Computed values

At the DFT (r2SCAN) level, RaHfO3 (No. 221) shows a bulk modulus K of 168 GPa.
At the DFT (r2SCAN) level, Th3B2C3 (No. 10) shows a net magnetization of 0.0 μB per atom.
At the DFT (r2SCAN) level, orthorhombic perovskite strontium zirconium oxide (No. 62) shows a mass per unit volume of 5.42 g/cm³, a decomposition energy (negative if stable) of -38 meV per atom and a cohesive energy per atom of 6.79 eV per atom. As measured, SrZrO3 (Pnma) has a density of 5.45 g/cm³.
According to r2SCAN+U, Li4Al3Cr3Sb2O16 (Cm) has a mass per unit volume of 4.66 g/cm³ and a decomposition energy (negative if stable) of -1 meV per atom.
At the derived from the RPA on formation and cohesion (on r2SCAN's orbitals) level, YNiC (No. 131) shows a heat released on formation per unit weight in the random phase approximation of 0.845 kJ/g.
According to DFT (r2SCAN), PrMn2Si2C (No. 123) (remark: 4f moments left out) has a net magnetization of 0.0 μB per atom.
According to hybrid DFT (HSE06), strontium dihydroxide (Sr(OH)2) (No. 62) has a computed direct band gap of 6.08 eV.
At the r2SCAN+rVV10 level, In3GaSb4 (No. 215) shows an E_form of 0.0 eV per atom.
At the DFT (r2SCAN) level, PbZnF6 (No. 148) shows a bulk modulus K of 26 GPa.
According to r2SCAN+rVV10, MgInGaTe4 (No. 82) has an E_form of -0.6 eV per atom.
At the DFT (r2SCAN) level, GaAlN2 (P3m1) shows a net magnetization of 0.0 μB per atom.
According to r2SCAN+rVV10, barium zinc oxysulfide (BaZnOS) (No. 63) has a net magnetization of 0.0 μB per atom.
At the DFT (r2SCAN) level, CoV2Se4 (No. 12) shows a rigidity modulus of 44 GPa and a tensile modulus of 109 GPa.
According to DFT (r2SCAN), Cu2BeGeS4 (I-42m) has a bulk modulus K of 89 GPa.
At the G0W0 from r2SCAN (with r2SCAN's spin-orbit coupling added) level, Cs2AgAlF6 (No. 225) shows a computed direct QP gap (G₀W₀+SOC) of 7.48 eV and a computed difference between the direct and fundamental band gaps (G0W0+SOC) of 0.00 eV.
According to DFT (r2SCAN), MnOs (001) (No. 51) has a surface energy of 2.4 J/m².